H interstitial in 3:1:2 (In:Si:Zn) amorphous In-Si-Zn oxide, sample of 18 electron-trapping sites, Fermi energy at the conduction band edge | HSE06 (relaxed in HSE06) (remark: a learned potential made the glass; not checked against measurements) | fraction of sites with thermodynamically stable charge state +1: 100 %